First-principles data

Compound	Functional	Energy relative to the initial configuration [eV]
SiC: 4H-SiC with 2 C and 1 O added, and 1 Si removed, structure badfee	r2SCAN	-3.03